1. HfO$_{4}$Zr (space group Pc, #7), complex of N at the O position and Al at the Hf position, polar orthorhombic phase, Hf and Zr in alternate (001) planes, charge +1, spin 1/2, on the O site with 2 Hf and 1 Zr at a mean 2.11 Å, about C1 symmetry, nucleus: O with 1 N at 1.40 Å, 1 Hf at 2.15 Å and 1 Zr at 2.29 Å, 1.4 Å from the atom with the most spin: DD-PBE0 on HSE06 geometries ¹⁷O Fermi contact term -7.33 MHz, A$_{dip}$(¹⁷O) (A∥ = A$_{iso}$ + 2A_dip) -19.4 MHz, ¹⁷O nuclear quadrupole coupling e²Qq/h -11.6 MHz, spin density integrated over the atom's Voronoi cell 0.102 electrons
2. Si3≡Si• dangling bond near the HfSiO$_{4}$/Si(001) interface, 0.5 Å into the Si from interface 2, the lower (001) face of Si against HfSiO4, total charge 0, reaction: Si-Cl + H2O → Si-OH + HCl: HSE06 (remark: one path at one site in one model; more than one step, with one saddle converged; not checked against measurements) E$_{a}$ (forward) 1.40 eV